Computed values

Formula  Case  Method  Remark  Result
clean Si(001)-2×1  band of the P-H stretch of PH2 bonded to Si (2 modes per cell) at the reacting site after the step PH3(g) → PH2* + H* (at the two atoms of one dimer (bare Si and bare C)), 2.4 nm² cell  r2SCAN+rVV10  not checked against measurements; this method's intensities are noisy on Si and Ge, and weak ones by twofold or more; the product may have lower forms  infrared intensity per cell for polarization perpendicular to the surface 2.4 km/mol
α-cristobalite SiO2(101) with 4.9 single silanols per nm²  band of the torsion of OH bonded to Si (one mode per cell) at the reacting site before the step O-HfCl3* + N2H4 → O-HfCl2(NHNH2)* + HCl (earlier: HfCl4 binds at O-H and loses Cl as HCl), 1.6 nm² cell  rev-vdW-DF2  not checked against measurements  infrared intensity per cell for polarization perpendicular to the surface 3.0 km/mol
Ge(100)-(2×1), with one H on each dimer atom  band of the twist of CH2 bonded to C and N (3 modes per cell) at the reacting site after the step Ge-H* + Hf(NEtMe)4 → Ge-Hf(NEtMe)3* + HNEtMe, 1.3 nm² cell  rev-vdW-DF2  not checked against measurements; the product may have lower forms  infrared intensity per cell for polarization perpendicular to the surface 1.4 km/mol
hydroxylated monoclinic HfO2(-111), with 2.3 terminal OH and 2.3 bridging OH per nm²  band of the umbrella of CH3 bonded to N (2 modes per cell) at the reacting site after the step O-H* + SiMe2(NMe2)2 → O-SiMe2(NMe2)* + HNMe2, 1.3 nm² cell  DFT-PBEsol  not checked against measurements; the product may have lower forms; rough, from few k-points  total in-plane IR intensity per cell (both components added) 4.9 km/mol
β-Si3N4(0001) with 6.0 NH2/nm² and 6.0 NH/nm²  band of the antisymmetric deformation of CH3 bonded to N (4 modes per cell) at the reacting site after the step N-H* + SiMe3(NMe2) → N-SiMe2(NMe2)* + CH4, supercell cross-section 1.5 nm²  DFT-PBEsol  not checked against measurements; the product may have lower forms; rough, from few k-points  total in-plane IR intensity per cell (both components added) 31 km/mol